Calculated properties

MACE-MPA-0 (machine-learned potential) predicts that stishovite (SiO2) has an energy relative to the anatase structure of -59.75 meV/atom.